- Sb2Sc5N7 (I-4m2): MACE-MPA-0 (machine-learned potential) (remark: doubtful: it relaxed to a cell whose proportions differ from the given one's by over 8%) formation energy per atom -0.95 eV/atom